Computed values

LiBiZr2Se6 (Pmm2) | DFT-PBEsol | directionally averaged hole effective mass (harmonic mean): 0.645 m_e
ordered InSe0.5S0.5 (P3m1, #156), at 4.5 GPa | DFT (LDA) | directionally averaged hole effective mass (harmonic mean): 0.283 m_e
MgZrO3 (magnesium zirconium trioxide) (Cm, #8), -3.6% biaxial strain in the (001) plane | GLLB-SC | directionally averaged hole effective mass (harmonic mean): 1.585 m_e
HfSi7C8 (P3m1) | DFT-PBE (remark: doubtful) | directionally averaged hole effective mass (harmonic mean): 0.847 m_e
WO3 (tungstia) (P4/nmm, #129), -1.5% biaxial strain in the (100) plane | DFT-PBEsol (remark: doubtful) | directionally averaged hole effective mass (harmonic mean): 1.634 m_e
AlBN2 (R3m), -1% biaxial strain in the (0001) plane | DFT (r2SCAN) (remark: doubtful) | directionally averaged hole effective mass (harmonic mean): 0.682 m_e
ordered W0.75Mo0.25Se2 (P-6m2, #187), at 8 GPa | GFN1-xTB (tight binding) | directionally averaged hole effective mass (harmonic mean): 0.369 m_e
ordered Sc0.5In0.125Al0.25Ga0.125N (P2/m, #10) | DFT-PBEsol | directionally averaged hole effective mass (harmonic mean): 0.278 m_e
ordered Sn0.25Si0.75O2 (Pmm2, #25) | DFT (r2SCAN) | directionally averaged hole effective mass (harmonic mean): 1.433 m_e
rock-salt CaS (Fm-3m), -1.5% biaxial strain in the (001) plane | WC | directionally averaged hole effective mass (harmonic mean): 0.479 m_e
ZrGe2N4 (R3m, #160) | DFT-PBEsol (remark: doubtful) | directionally averaged hole effective mass (harmonic mean): 1.276 m_e
AgLiTa2O6 (Cmmm) | DFT-PBE | directionally averaged hole effective mass (harmonic mean): 0.905 m_e
ordered GeHf0.5Ti0.5O3 (Amm2, #38) | DFT-PBEsol | directionally averaged hole effective mass (harmonic mean): 0.731 m_e
KS (P63/mmc) | DFT-PBEsol | directionally averaged hole effective mass (harmonic mean): 1.085 m_e
CsSrI3 (cesium strontium iodide) (Cm, #8) | DFT-PBEsol (remark: doubtful) | directionally averaged hole effective mass (harmonic mean): 1.328 m_e
Ga2AlN3 (Cm, #8), +1.5% uniaxial strain along [100] | DFT-PBE | directionally averaged hole effective mass (harmonic mean): 0.524 m_e | E(ε) − E(0): 2.178 meV per atom | σ (uniaxial, tension positive): 4.070 GPa
ordered Sn0.2Si0.8C (R3m, #160), +6.75% shear strain between [1-100] and [0001] | LAK | directionally averaged hole effective mass (harmonic mean): 0.629 m_e
InGaAlN3 (Cmc21, #36) | DFT-PBE (remark: doubtful) | directionally averaged hole effective mass (harmonic mean): 0.541 m_e
B3P2As (I-4m2, #119), +1% uniaxial strain along [100] | DFT (LDA) | directionally averaged hole effective mass (harmonic mean): 0.270 m_e | E(ε) − E(0): 1.314 meV per atom | σ (uniaxial, tension positive): 3.573 GPa
Cs2CuScCl6 (P-3m1, #164), -1% biaxial strain in the (11-20) plane | DFT-PBEsol (remark: doubtful) | directionally averaged hole effective mass (harmonic mean): 5.399 m_e
RbCd2BO3F2 (R32, #155) | DFT-PBE | directionally averaged hole effective mass (harmonic mean): 2.258 m_e
ordered Ge0.5Si2.5N4 (R-3m, #166), at 12 GPa | AM05 (remark: doubtful) | directionally averaged hole effective mass (harmonic mean): 1.016 m_e
LiNbO3-type zinc metagermanate (R3c, #161) | DFT-PBEsol | directionally averaged hole effective mass (harmonic mean): 2.443 m_e
CaCdF4 (P4/mmm, #123), +1.6% biaxial strain in the (100) plane | DFT-PBE | directionally averaged hole effective mass (harmonic mean): 2.044 m_e | E(ε) − E(0): 2.321 meV per atom | ⟨σ∥⟩ (tension positive): 1.888 GPa